DFT results

## Si0.5Ge0.5(100)-(2×1) surface, each dimer atom capped by one F, etch step F2(g) → F (on a further Si and a further Ge) + F (on the site's own Ge), with the surface's Si-Ge parted (the first reaction of F2 near the Ge-Ge back bond of (*Ge)GeF3; once the site has reacted with 2 F2), A = 1.22 nm² per surface cell
r2SCAN+rVV10 results
remark: one random arrangement of the alloy; the saddle may be that of another motion
F···F separation in the transition state, a bond that is broken: 1.40 Å
lower bound on ν‡, the imaginary frequency at the saddle point: 39 cm^-1

## amorphous HfO2 initially with 6.7 OH per nm², after 5.0 per nm² of the OH were replaced with F, recoil ejection of HfF from the surface, 26.71 eV recoil along the outward surface normal applied to HfF as a unit, bridging ligands included, 5 Hf-O and 1 F-Hf surface bonds, Hf 4.36 Å beneath the topmost atom, 1.19 nm² supercell, T = 0 K, single MD trajectory
r2SCAN molecular dynamics results
remark: may be off, as the trajectory didn't conserve energy well; a learned potential made the glass
net potential-energy increase ΔE_p after 10.3 fs: 1.56 eV
net potential-energy increase ΔE_p after 20.8 fs: 3.54 eV
net potential-energy increase ΔE_p after 32.8 fs: 5.66 eV
net potential-energy increase ΔE_p after 44.8 fs: 8.22 eV
net potential-energy increase ΔE_p after 58.3 fs: 10.12 eV
net potential-energy increase ΔE_p after 76.3 fs: 12.69 eV

## Ga-doped polar orthorhombic ZrO2 (Pca2₁) with Ga on 12.5% of cation sites and charge-compensating vacancies on 3.12% of O sites, polar-phase (111) in-plane lattice, ε_∥ = 0%, this phase in its lowest-energy epitaxial orientation, single quasirandom Zr28Ga4O62 supercell
r2SCAN+rVV10 results
remark: the best-oriented polar phase is strongly distorted
crystal volume per cation-sublattice site: 33.72 Å³
in-plane film stress, averaged over the two in-plane directions (tensile > 0): 0.2 GPa

## initially bare InP(110), after adsorbing 5.4 I per nm², removal of one surface atom as InI(g), 1.47 nm² cell
rev-vdW-DF2//r2SCAN+rVV10 results
remark: not checked against measurements; a rebuilt layer, which a real surface needn't reach; an upper bound
E_rem, lowest value among the sites found, any ligands sourced from the surface: 1.98 eV

## hydroxylated monoclinic ZrO2(-111) surface (4.5 bridging OH/nm²), intact adsorbed Hf(OMe)4, coverage = 0.75/nm2
r2SCAN on r2SCAN+rVV10 geometries results
remark: a bond of the surface opens
change in the vacuum energy level from the adsorbate-free to the adsorbate-covered surface: -0.26 eV

## the reaction Ru(EtCp)2* → Ru(cyclo[C(CH2CH3)CCHCHCH])(EtCp)* + H* on Ru(10-15) precovered with 5.9 CO per nm², 1.69 nm² cell
harmonic transition-state theory on rev-vdW-DF2 results
remark: this method missed its lab check on clean surfaces' barriers; an adsorbate's ring lies on the surface, and has nearly left its metal; the barrier may be too low, as DFT didn't follow the whole path; may be too fast, as any rise to the separated fragments isn't counted
log10 k_fwd (s⁻¹) at 200 °C: 11.8
log10 k_fwd (s⁻¹) at 300 °C: 12.0
log10 k_fwd (s⁻¹) at 400 °C: 12.2

## (0001)-oriented TaSi2 surface [P6_222, hexagonal], C40 crystal cleaved between atomic layers separated by 2.19 Å, 19.7 Å slab ending in Ta and Si at both top and bottom, after relaxation in the 1×1 cell, Si atom 2.25 Å deeper than the outermost atom
r²SCAN results
outward displacement from the ideal bulk position: 0.02 Å
lateral displacement relative to the bulk-terminated position: 0.02 Å
net Bader charge: -0.46 e
minimum Si-Ta distance: 2.518 Å

## a-InZnO (In:Zn = 1:5), O atom (bonded to 4 Zn; 2.99 Å from the defect) at an O vacancy holding one H (charge -1; as H on metal; the missing O was bonded to 1 In and 3 Zn; nearest metals Zn at 1.8 Å, Zn at 2.0 Å, Zn at 2.2 Å, In at 2.7 Å and Zn at 3.0 Å)
r²SCAN results
remark: not checked against measurements; a learned potential made the glass; it may ionize in a larger cell; metals trap two of the electrons, and in HSE06 such forms are almost never as stable as charge +1; includes a lasting rearrangement of the glass; without the cell's charged background, about 0.2 eV higher per unit of positive charge; with the core hole its sign may differ
O 1s XPS binding energy shift (initial-state approximation) referenced to the mean of all O sites in the defect-free film: 0.44 eV
initial-state chemical shift of the O 1s XPS binding energy from the same atom's defect-free value: 0.09 eV

## Ti substituting for Si at the coincidence interface of Si-terminated CoSi2(111) with Si-terminated 3C-SiC(111), one solute atom per 1.10 nm², matched at 9:13 surface cells, rotated by 13.9°, SiC strained by 1.5% and 1.5%
PBEsol results
remark: the same calculation in r2SCAN missed its lab check; an idealized interface, with no sites tried inside the SiC
Rice-Wang change in work of separation per solute atom, solute on the CoSi2 fracture surface (negative if embrittling): 0.20 eV

## HF2⁻-mediated Si–O bond scission in the SiGe model cluster SiH(GeH3)2-OH in water, 1 M etchant, 3 more waters treated explicitly, associative channel
ωB97M-V/SMD//B3LYP-D4 results
remark: this method missed its lab check; the change with temperature is unreliable
overall free-energy barrier ΔG‡ (80 °C, largest climb from the reactants or any earlier minimum): 63.2 kJ mol⁻¹
log10 of the per-bond transition state theory rate in s⁻¹ at 80 °C in 1 M etchant: 3.5

## single H trapped at an O vacancy in amorphous In–W–O with an In:W cation ratio of 14:1, avg. over sites
DD-PBE0 results
remark: a learned potential made the glass; not checked against measurements; only 6 of 12 sites gave a value
reaction energy per H for filling the vacancy from H2 gas (negative = favorable), charge state +2 when empty and +1 when filled, Fermi level at the CBM: 0.05 eV

## hydroxylated β-Ga2O3(010) surface with 5.8 terminal and 5.8 bridging OH groups per nm², O atom (in HO2; bonded to O, and to Ga of the surface; accepting an H bond from O) of the adsorbed product of the step OH* + H2O2 → OOH* + H2O, coverage = 0.73/nm2
r2SCAN ΔSCF on r2SCAN+rVV10 geometries results
remark: its lab check passed, but had no case like this; the product may have lower forms; less sure, as electrons probably drifted into a level that the hole pulls down
binding energy E_b of the oxygen 1s level with respect to the vacuum level of the surface without adsorbates (calibrated to one measured line): 537.36 eV
O 1s CLS relative to the substrate component: 1.62 eV
final-state relaxation term in BE(O 1s) − BE(substrate O 1s): 0.63 eV

## a-InZnO (In:Zn = 5:1), Zn atom (bonded to 3 O; to 4 O without the defect; 2.51 Å from the defect) at interstitial H (charge -1; as a hydroxyl; nearest metals Zn at 2.4 Å, Zn at 2.4 Å, Zn at 2.5 Å, In at 2.5 Å and In at 3.1 Å)
LAK on r2SCAN geometries results
remark: such values missed their lab check; a learned potential made the glass; metals trap two of the electrons, and in HSE06 such forms are almost never as stable as charge +1; includes a lasting rearrangement of the glass; the sign means little, as η is near 1
C_Q(⁶⁷Zn): 14.5 MHz

## AlH3(N(CH3)3) adsorbed on Al/Ni-terminated NiAl(110) precovered with 3.0 Me-amd per nm², 1.64 nm² cell, Me-amd: N,N'-dimethylacetamidinate
rev-vdW-DF2 results
remark: a rough estimate, and no saddle
E_pen through the adlayer (relative to the gas phase): 0.74 eV

## hexagonal La2O3(0001) hydroxylated to 10.0 OH groups/nm², O atom (in C6H17HfN2O; bonded to H and Hf, and to La of the surface; accepting an H bond from O) of the adsorbed product of the step O-Hf(NEtMe)3* + H2O → O-Hf(NEtMe)2(OH)* + HNEtMe (earlier: Hf(NEtMe)4 binds at O-H and loses NEtMe as HNEtMe), coverage = 0.83/nm2
HSE06 ΔSCF on r2SCAN+rVV10 geometries results
remark: its lab check passed, but had no case like this; one of several forms of this termination; the surface is metastable, as it has a lower form; the substrate's O line converged slowly; the product may have lower forms; a little less sure, as it converged slowly
O 1s CLS relative to the substrate component: 2.85 eV

## F-terminated m-ZrO2(-111) (18.0 F nm⁻²), reaction Zr(CH3CN)* + CH3CN(g) → Zr(CH3CN)2* at a top Zr atom (originally bonded to 6 F; already out on the surface, 6.4 Å from its lattice site), with surface reconstruction, 1.33 nm² surface cell
rev-vdW-DF2//r2SCAN+rVV10 results
remark: not checked against measurements; a state may be metastable; includes a rearrangement of the surface; the surface has many rebuilt forms, and lower ones may exist; the surface is metastable, as it has a lower form
reaction energy of ligand uptake: -1.22 eV

## a-InGaO (In:Ga = 2:1), In atom (bonded to 6 O; 1.81 Å from the defect) at an O vacancy (charge +2; the missing O was bonded to 2 In and 2 Ga; nearest metals In at 1.8 Å, Ga at 2.1 Å, In at 2.2 Å, Ga at 2.6 Å and Ga at 3.4 Å)
r²SCAN results
remark: such values missed their lab check, which had only other elements; a learned potential made the glass; includes a lasting rearrangement of the glass
¹¹⁵In nuclear quadrupole coupling constant (C_Q): 157 MHz
EFG tensor asymmetry: 0.26

## inward migration of atomic phosphorus at the (100) surface of copper, 1.7 phosphorus atoms per square nanometre, from its most stable site on the surface to its most stable site 2.15 to 4.3 Å down
RPBE on rescaled rev-vdW-DF2 geometries results
remark: not checked against measurements; the saddle leads to a state with a displaced host atom
overall ΔE‡ (no ZPE correction): 2.92 eV

## the aqueous cleavage of the Si-Si bond of SiH(SiH3)F-SiH3 (a cluster model of silicon) by NH2O⁻, 3 further explicit waters, etchant at 1 mol/L, associative path
LC-ωPBE-D3(BJ)/SMD//B3LYP-D4 results
remark: this method missed its lab check; in ωB97M-V/SMD it lies below a neighboring minimum, so is no barrier from that side
fourth transition-state free energy with respect to infinitely separated reactants (hydrogen transfer, 25 °C): 26.1 kJ mol⁻¹

## TaN [P-62m], Cd migration by the vacancy mechanism, on Ta's site, paired with a vacancy of Ta
RPBE on r2SCAN geometries results
remark: the same calculation in r2SCAN missed its lab check; may not be converged with the cell's size
Q at fixed vacancy concentration: 4.23 eV

## a-InZnO (In:Zn = 1:2), O atom (of a hydroxyl; neighbours Zn at 2.07 Å (which has 4 O), In at 2.16 Å (5 O), In at 2.20 Å (6 O); H at 0.966 Å; 0.97 Å from the defect) at interstitial H (charge +1; as a hydroxyl; nearest metals Zn at 2.5 Å, Zn at 2.6 Å, In at 2.6 Å, In at 2.6 Å and Zn at 2.8 Å), broadening of 1 eV, energy axis shifted so the ZnO peak matches experiment
r2SCAN with a full core hole results
remark: such values missed their lab check; a learned potential made the glass
onset energy of the oxygen K-edge NEXAFS spectrum at the 0.25 Mb level: 533.26 eV
O K-edge XAS centroid (528–548 eV): 539.42 eV
O K-edge XAS peak position (1st of 2 peaks): 535.7 eV
hν at the 2nd of 2 O K-edge absorption maxima: 538.8 eV

## C_3≡C• dangling bond near the interface of SiO2 on diamond(111), 0.7 Å into the diamond from interface 1, total charge 0, reaction: C• + HF → C-F + H
HSE06 results
remark: one path at one site in one model; not checked against measurements
E_IS relative to neutral DB + HF(g): -0.02 eV
TS energy referenced to the separated reactants, neutral dangling bond and gas-phase HF: 3.22 eV
final-state energy relative to the isolated neutral dangling bond and gas-phase HF: 2.15 eV
ΔE(∞), reactants and products each at infinite separation: 2.03 eV

## clean (111) surface of rhodium, surface Rh atom (bonded to 9 Rh, and to Cl and Ti of the adsorbate; 0.1 Å above the adsorbate-free surface's top heavy atom; one of 2 alike) beside the adsorbed product of the step TiCl3* → TiCl2* + Cl* (earlier: TiCl4 dissociates at its bond to Cl), coverage = 1.01/nm2
r2SCAN+rVV10 results
remark: the product may have lower forms
shortest Rh-Rh bond distance: 2.64 Å
longest Rh–Rh bond: 2.74 Å
length of the Rh-Cl bond to the adsorbed species: 2.53 Å
length of the Rh-Ti bond to the adsorbed species: 2.97 Å

## threefold-coordinated Ga atom with one dangling bond and three N neighbours, near the interface between SiO2 and the polar faces of Al0.25Ga0.75N, 0.6 Å into the Al0.25Ga0.75N from interface 1, the metal face, (0001), of Al0.25Ga0.75N against SiO2, total charge 0, reaction: among the atoms of Ga-H + NH3, a step that breaks Ga-H, Ga-O and N-H and forms Al-N, Al-H, Ga-O and H-H
r2SCAN+rVV10 results
remark: one path at one site in one model; the H2 is bound to the site; not checked against measurements
reaction energy (negative = exothermic): 1.15 eV